Within PBE+D3, AlBP2 (P3m1) is found to have a volume of 15.9 Å³/atom.
SnSi₂ (P6/mmm) was studied in DFT (PBE), where its volume equals 20.8 Å³/atom.